DFT results

According to PET-OMat-S (machine-learned potential), an Al-for-In substitution in trigonal intermetallic Mg3La3AuIn2 (space group P31m, #157) (1 out of 12) has a substitution energy of 0.37 eV. At the r2SCAN meta-GGA level, Ni substituting for Cu (site 1 of 3) in Sc2Cu4Ga3Al (space group P-4m2) (1 in 16) shows a substitution energy of -0.26 eV. According to GGA-PBEsol, a Bi-for-Sc substitution (12-fold site) in monoclinic Sc3AsTe (space group P2_1/m, #11) (1 out of 18) has a substitution energy of 0.61 eV. At the DFT-LDA level, a Ga-for-Li substitution in ilmenite LiNbO3 (1 out of 8) (remark: doubtful: it includes the strain energy of another functional's geometry) shows a substitution energy of 3.68 eV. At the r2SCAN+D3(BJ) level, a P-for-Se substitution (site 7 of 8) in trigonal ordered Hf0.25Zr0.5Ti0.25Se2 (space group P3m1, #156) (1 out of 32) shows a substitution energy of 2.12 eV. At the HSE06 hybrid DFT level, a Sn-for-In substitution in cubic La6In2NO (space group Fm-3m, #225) (1 out of 8) (remark: doubtful: it includes the strain energy of another functional's geometry) shows a substitution energy of -0.66 eV. According to r2SCAN meta-GGA, Cl substituting for P in HfZrAsP (space group P-6m2) (1 in 8) has a substitution energy of 2.10 eV. At the MACE-MPA-0 (machine-learned potential) level, a Sb-for-Ge substitution in tetragonal La2Ni4GeP3 (space group P-4m2, #115) (1 out of 4) shows a substitution energy of 0.78 eV.